DFT results

| Formula | Space group | Case | Theory | Remark | Result |
|---|---|---|---|---|---|
| monoclinic C6GaIn3Tl4 | Pm, No. 6 | - | GGA-PBEsol | - | ΔHf 1.25 eV/atom |
| tetragonal CoMnSi2 | P4/mmm, No. 123 | neutral cobalt antisite on the silicon site, 32-atom cell, from the pure elements | SOGGA | doubtful: it includes the strain energy of another functional's geometry | energy of formation 1.38 eV |